Calculated properties

With r²SCAN+SOC, we obtain for AgHg2InSe2S2 (space group Fmm2) a ΔE_mix vs. I-42m AgHg2InS4 and I-42m AgHg2InSe4 of 4.003 meV atom⁻¹.